HSE06 ΔSCF on r2SCAN+rVV10 geometries gives a surface Hf atom (bonded to 5 O and F, and to F of the adsorbate; 3.2 Å below the adsorbate-free surface's top heavy atom) beside reacted HF (split into F (on Hf) and H (on O)) on HfO2 (amorphous, 6.7 surface F per nm²) (at a coverage of 0.84/nm²) (remark: its lab check passed, but had no case like this; one small patch, and a learned potential made the glass; the surface is metastable, as it has a lower form; other products may be lower; less sure for a transition metal in a compound) a Hf 4f7/2 binding energy shift relative to the substrate peak of 0.52 eV.